Computed values

Task: estimate the HSE06 result for the indium bismuth selenide In$_2$BiSe$_4$ (Imma).
Answer: density of states within about 0.4 eV of the Fermi energy 0.227 states/eV per atom

When TbB12 (Fm-3m) is measured, the band gap is 0 eV (UB12 type, metallic, no gap).
Task: estimate the PBEsol result for TbB12 (Fm-3m).
Answer: computed band-gap energy 0.00 eV